According to r2SCAN, the V_Si–H_i center in low quartz (silicon(IV) oxide) (charge +1, C1 symmetry, atom: the defect's O, with 1 O as neighbours) (remark: further local modes may be missing; may depend on the cell's size and k-points) has an on-site force constant (stiffest axis, with all other atoms held) of 78.7 eV/Å², an on-site force constant (middle axis, with all other atoms held) of 1.07 eV/Å² and an on-site force constant (softest axis, with all other atoms held) of 0.49 eV/Å². According to r2SCAN-D4//ωB97X-D3(BJ), gaseous CoI(CO)⁺ (quartet, cation of: carbonyliodocobalt) (remark: the doublet is spin-contaminated, so the true gap may differ much; a ground state's spin is unsure) has an electronic energy of the doublet relative to the quartet of 0.32 eV. According to RPBE//r2SCAN+rVV10, the etch step *In + *OH + HCl(g) + H2O(g) → *In-Cl + H2O(g) + H2O(g) (HCl turning OH into H2O, with H2O as the proton's relay, with its Cl going to In) on amorphous InGaZnO4 surface with 6.9 OH nm⁻² (A = 1.16 nm² per surface cell) (remark: not checked against measurements; no saddle was found; one patch of a glass that a learned potential made; the barrier from the intact adsorbed state is unknown; the surface is metastable, as it has a lower form) has an overall barrier (largest rise from any state to a later one, desorption included) of 0.51 eV. According to harmonic transition-state theory on optB88-vdW//rev-vdW-DF2, bond cleavage in adsorbed CH2CHC yielding CHCHC* + H* on the Mo/Si termination of tetragonal MoSi2(110) (remark: the same calculation in rev-vdW-DF2 missed its lab check on barriers) has a log10 of the forward rate constant in s⁻¹ (200 °C) of 2.3, a log10 of the forward rate constant in s⁻¹ (300 °C) of 4.1, a log10 of the forward rate constant in s⁻¹ (400 °C) of 5.4 and a log10 of the backward rate constant in s⁻¹ (300 °C, per site at unit coverages) of 3.6. At the optB88-vdW//rev-vdW-DF2 level, the surface step TiBr4* + AlCl2* → AlBrCl2* + TiBr3* on the aluminum-terminated (110) face of Al3Ti (remark: the same calculation in rev-vdW-DF2 missed its lab check; the program warned about an electronic state) shows an activation barrier from the separately adsorbed reactants of 0.24 eV. At the rev-vdW-DF2 level, SiH4(ads) on TiSi2(111) (C54 phase, Si termination) with a precoverage of 8.8 Si/nm² (lateral cell area: 1.36 nm²) shows a net Bader charge on the adsorbate of -0.03 e, a work function change on adsorption of -0.03 eV and a highest harmonic wavenumber of the adsorbate of 2173 cm-1. At the B2GP-PLYP-D3(BJ)//ωB97X-D3(BJ) level, the gas-phase dissociative electron attachment e⁻ + ZnMe(NMe2) → ZnMe + NMe2⁻ (remark: not checked against measurements) shows a thermochemical threshold energy at 0 K of 2.51 eV. At the ωB97X-D3(BJ) level, the gas-phase insertion HfCl4 + SiH2 → Hf(SiH2Cl)Cl3 (remark: the bond is only partly broken in the product) shows a Hirshfeld charge on the Hf in the product of 0.52 e and a Hirshfeld charge on the Si in the product of 0.18 e. At the HSE06 level, wurtzite AlN with Ga on 50% of the cation sites (stress-free, one quasi-random Al24Ga24N48 cell, single domain) (remark: not checked against measurements) shows an elastic constant C11 of 386 GPa, an elastic constant C12 of 137 GPa, an elastic constant C13 of 102 GPa, an elastic constant C33 of 401 GPa and an elastic constant C44 of 109 GPa. At the HSE06 on r2SCAN+rVV10 geometries level, wurtzite Al0.67Sc0.33N with Ga on 16.7% of the cation sites (stress-free, one quasi-random Al24Sc16Ga8N48 cell) (remark: this method missed its lab check) shows a computed band gap (counting any defect levels) of 4.58 eV. According to r2SCAN, an O atom (bonded to 3 In and 1 Zn; 2.82 Å from the defect) at an O vacancy holding one H (charge +1; as H on metal; the missing O was bonded to 1 In and 3 Zn; nearest metals Zn at 1.7 Å, In at 2.2 Å, Zn at 2.4 Å, Zn at 2.5 Å and In at 3.3 Å) in amorphous In-Zn mixed oxide with a molar In-to-Zn ratio of 1:1 (remark: not checked against measurements; a learned potential made the glass; without the cell's charged background, about 0.2 eV higher per unit of positive charge; with the core hole its sign may differ) has an initial-state O 1s binding-energy shift (relative to its element's mean in the defect-free film) of 0.37 eV and an initial-state O 1s binding-energy shift (relative to the same atom without the defect) of 0.07 eV. According to r2SCAN+rVV10, a free-standing (101) slab of tetragonal (P42/nmc) HfO2 with 5 cation layers (3 adsorbed H2O per face per 45 Å² surface unit cell, indices based on a 3.6 × 3.6 × 5.2 Å unit cell) (remark: not checked against measurements; it may have no barrier to the lower form; sensitive to the arrangement of H; only metastable; the k-mesh can miss a band edge) has an electron affinity (from the bulk band edge, mean of both faces) of 1.25 eV. At the B2GP-PLYP-D3(BJ)//ωB97X-D3(BJ) level, gaseous RhClBr (name: bromochlororhodium) (remark: not checked against measurements; a ground state's spin is unsure; spin-contaminated) shows an adiabatic ionization energy of 9.75 eV. At the r2SCAN+rVV10 level, the reaction CHO2* + H* → HCOOH at a full inhibitor layer of HCOOH (bound by HCOOH + NH2* → CHO2* + NH3; 4.3 per nm²) on amorphous Si3N4 surface with 4.3 NH2 nm⁻² and 4.3 NH nm⁻² (slab cell with a surface area of 1.16 nm²) (remark: its edge-sharing tetrahedra may be unusually reactive; one patch of a glass that a learned potential made; the slab has a lower form) shows a length of the new N-Si bond in the product of 2.03 Å. According to RPBE//r2SCAN+rVV10, the removal of one surface atom as SiI(g) on Si0.5Ge0.5(100)-(2×1) with one H per dimer atom, after substituting I for 6.5 H per nm² (A = 1.23 nm² per surface cell) (remark: not checked against measurements; an upper bound; one random arrangement of the alloy) has a removal energy (at the easiest site found, with any ligands taken from the surface) of 3.48 eV. According to transition-state theory on rev-vdW-DF2//r2SCAN+rVV10, the reaction C2H5* → C2H4 + H* at a full inhibitor layer of iodoethane (bound by EtI → C2H5* + I*; 2.7 per nm²) on clean Cu(111) surface (slab cell with a surface area of 1.48 nm²) (remark: r2SCAN+rVV10 missed its lab check on layers' densities and losses) has a Arrhenius activation energy of the forward reaction (250 °C) of 0.65 eV, a log10 of the rate constant of the forward reaction in s⁻¹ (250 °C) of 6.5 and a log10 of the reverse rate constant in s⁻¹ (250 °C) of 9.8. At the r2SCAN level, (La, Ce)-codoped HfO2 in the antipolar Pbca structure (12.5% and 6.25% cation substitution, respectively, with compensating vacancies at 3.12% of O sites) (fully relaxed, single Hf26La4Ce2O62 SQS) (remark: not checked against measurements) shows a computed band gap (counting any defect levels) of 2.21 eV. According to CCSD(T)//ωB97X-D3(BJ), the gas-phase electron-impact dissociative ionization CrH2 + e⁻ → H⁺ + CrH + 2e⁻ (remark: not checked against measurements) has a thermochemical threshold energy at 0 K of 15.74 eV. According to rev-vdW-DF2, *CH2CH(CH2)O → *CH2CH(CH)O + *H over Ir(211) (remark: this method missed its lab check) has an activation barrier from the adsorbed reactant of 0.78 eV. At the r2SCAN + T-matrix and Boltzmann transport level, Mo on Ga's site in wurtzite GaN (P63mc) (charge +3, no free-carrier scattering, 1e20 defects/cm³, averaged over directions) (remark: this method missed its lab check on dopants that give free carriers) shows a lattice thermal conductivity at 300 K (with only the defect's mass change) of 202 W/(m K). At the ωB97M-V//ωB97X-D3(BJ) level, the gas-phase dissociative electron attachment e⁻ + BMe3(PH3) → BMe2(PH3) + CH3⁻ (remark: not checked against measurements) shows a thermochemical threshold energy at 0 K of 3.55 eV. According to B3LYP-D4/C-PCM with 12 explicit outer waters, [Ga(OH)3(H2O)2] (solvent: water) (triangular bipyramid, multiplicity 1) has a mean bond length from Ga to hydroxide of 1.875 Å, a mean bond length from Ga to water of 2.085 Å, a mean number of hydrogen bonds donated to the outer waters of 5.5 and a mean number of hydrogen bonds accepted from the outer waters of 6. At the DD-r2SCAN level, the C_i–C_i center in diamond (carbon) (global-minimum configuration found for each charge state) shows a transition level above valence band (+1/0) of 0.35 eV, a pressure coefficient of the transition level's height above the valence band (+1/0) of 2 meV/GPa and a pressure coefficient of the transition level's depth below the conduction band (+1/0) of 4 meV/GPa. According to HSE06, a Si dangling bond with three C neighbors and an added H atom near the polar 4H-SiC/SiO2 interface in model 3 (d = 0.7 Å into 4H-SiC, interface 1: SiO2/Si-face 4H-SiC(0001)) (remark: one site in one model; a lower structure may be missing; this method missed its lab check) has a passivation reaction energy (negative if exothermic) exchanging atoms with H2 molecules (Fermi level at mid-gap of 4H-SiC) of -1.61 eV. At the CCSD(T)//ωB97X-D3(BJ) level, the dissociative attachment of a free electron to IrBr4 (gas phase, products IrBr3⁻ and Br) (remark: not checked against measurements; a ground state's spin is unsure) shows a thermochemical threshold energy at 0 K of -1.68 eV. According to scalar-relativistic r2SCAN, the isolated neutral Cu–Kr diatomic system (lowest-energy electronic solution found, head-on encounter, energy as E_CM) (remark: not checked against measurements) has a distance of closest approach (at 1 eV) of 2.000 Å, a distance of closest approach (at 3 eV) of 1.782 Å, a distance of closest approach (at 10 eV) of 1.529 Å, a distance of closest approach (at 30 eV) of 1.286 Å, a distance of closest approach (at 100 eV) of 1.019 Å and a distance of closest approach (at 300 eV) of 0.803 Å. At the PBE0-D3(BJ)/SMD//B3LYP-D4 level, H2SO4-mediated In–As bond scission in the InAs model cluster In(OH)2(H2O)-AsH2 in water (3 extra explicit H2O, [preassociated etchant] = 1 M, via initial coordination of the entering group to the metal) (remark: this method missed its lab check; includes the metal's uptake of water; the metal may hold too few waters) shows a Gibbs energy of the reactant complex relative to the separated reactants (25 °C) of -86.3 kJ/mol, a Gibbs energy of the first intermediate relative to the separated reactants (with the bond whole and a new group other than water on the metal, 25 °C) of -95.2 kJ/mol, a Gibbs energy of the second transition state relative to the separated reactants (2 H transfers, 25 °C) of -10.7 kJ/mol, a Gibbs energy of the second intermediate relative to the separated reactants (with the bond whole and a new group other than water on the metal, 25 °C) of -44.8 kJ/mol, a Gibbs energy of the third transition state relative to the separated reactants (In-O forms, 25 °C) of -38.3 kJ/mol and a Gibbs energy of the third intermediate relative to the separated reactants (with the bond whole and a new group other than water on the metal, 25 °C) of -43.6 kJ/mol. According to ωB97M-V//r2SCAN+rVV10, the reaction Co* + Cl* + HBr(g) → CoBr* + HCl(g) at a top Co atom (originally bonded to 5 Cl) on CoCl2(10-14) (A = 1.49 nm² per surface cell) (remark: not checked against measurements) has a reaction energy of the ligand's uptake of -0.10 eV. According to CCSD(T)//ωB97X-D3(BJ), the gas-phase dissociative ionization e⁻ + Te(OH)(OEt) → Te(OH)⁺ + OEt + 2 e⁻ (remark: not checked against measurements; a structure keeps a stray imaginary mode) has a thermochemical threshold energy at 0 K of 11.03 eV. At the HISS level, O at an interstitial site in amorphous In-Ga-Zn oxide (In:Ga:Zn = 3:1:1 at. ratio) (site relaxing to a peroxide at q = 0, d(O–Ga) = 2.08 Å and d(O–In) = 2.11 Å on the first O, d(O–In) = 2.18, 2.24, 2.43 Å on the second) (remark: a learned potential made the glass; not checked against measurements, and a related check on crystals missed; one site in one model) shows a transition level below conduction band (0/-2) of 1.46 eV and a transition level above valence band (0/-2) of 1.77 eV. At the transition-state theory with Eckart tunneling on PW6B95-D3(BJ)//ωB97X-D3(BJ) level, the gas-phase ligand-exchange reaction SiH(CH3)3 + SiH2Cl2 → SiCl(CH3)3 + SiH3Cl (remark: not checked against measurements) shows a log10 of the rate constant in cm³ molecule⁻¹ s⁻¹ (100 °C, high-pressure limit) of -33.7, a log10 of the rate constant in cm³ molecule⁻¹ s⁻¹ (200 °C, high-pressure limit) of -29.6, a log10 of the rate constant in cm³ molecule⁻¹ s⁻¹ (300 °C, high-pressure limit) of -26.8 and a log10 of the rate constant in cm³ molecule⁻¹ s⁻¹ (400 °C, high-pressure limit) of -24.9. At the ωB97M(2)//PBE0-D3(BJ) level, the gas-phase reaction BMe2Ph → BMe2 + Ph (remark: not checked against measurements) shows a bond dissociation enthalpy at 298 K of 494.1 kJ/mol.